First-principles data

[RPBE//rev-vdW-DF2] surface reaction N(CH₃)₂(ads) + CH₃OH(ads) → HN(CH₃)₂(ads) + CH₃O(ads) on Mo(111) (remark: not checked against measurements): reaction energy relative to isolated adsorbed species, without coadsorbate interactions = -0.67 eV
[rev-vdW-DF2//r2SCAN+rVV10] bare Ru(0001), reaction [C4H7O]* + HfCp(NMe2)3 → NMe2* + [C4H7O]Hf(C5H5)(NMe2)2* (HfCp(NMe2)3 = (cyclopentadienyl)tris(dimethylamido)hafnium) at a full inhibitor layer of butanal (bound by butanal → C4H7O* + ½ H2; 3.8 per nm²), less one molecule per cell,, 1.57 nm² cell (remark: not checked against measurements): reaction energy to the adsorbed products, relative to the separated reactants = -1.11 eV